First-principles data

Within r2SCAN on HSE06 geometries, C_{Si}-Va_{Si} in β-Si3N4 (space group P63/m) (charge 0, spin 1, about C1 symmetry, nucleus: N with 1 N at 1.37 Å and 2 Si at 1.84 to 1.85 Å, 3.12 Å from the atom with the most spin) (remark: the ground state is unsure) is found to have a ¹⁴N nuclear quadrupole coupling constant of 3.81 MHz and a Voronoi spin population of the atom of 0.457 electrons.